{"compound": "chalcopyrite CuInSe2", "space_group": "I-42d", "system": "(110) surface, 4.1 Å film", "method": "LDA", "theoretical E_gap [eV]": 1.34, "observed": "bulk CuInSe2 (chalcopyrite, I-42d): band gap = 1.01 eV (300 K)"}
{"compound": "4H-SiC", "space_group": "#186", "system": "(10-10) surface plane, H-passivated thin film, t = 10.7 Å", "method": "PBE0@PBE", "theoretical E_gap [eV]": 4.23, "observed": "bulk SiC (4H, P63mc): band gap = 3.26 eV (below 5 K)"}
{"compound": "ordered Ca0.5Ba0.5S", "space_group": "#166", "method": "HSE06@PBE", "theoretical E_gap [eV]": 3.00}
{"compound": "S", "space_group": "P3121", "method": "PBE0", "theoretical E_gap [eV]": 3.52, "observed": "S (native sulfur, Fddd): band gap = 2.6 eV (approximate)"}
{"compound": "LaYO3", "space_group": "P3m1", "system": "(11-20) surface, 7.6 Å film", "method": "vdW-DF-cx", "theoretical E_gap [eV]": 2.43}
{"compound": "MgAgAs-type LuNiSb", "system": "(110) surface plane, 10.9 Å thick", "method": "PBE", "theoretical E_gap [eV]": 0.00}
{"compound": "ordered Sc0.6In0.4N", "space_group": "#71", "method": "PBE", "theoretical E_gap [eV]": 1.14}
{"compound": "In2Al2N3P", "space_group": "#8", "system": "(010) surface plane, 8.8 Å thick", "method": "HSE06", "theoretical E_gap [eV]": 1.91}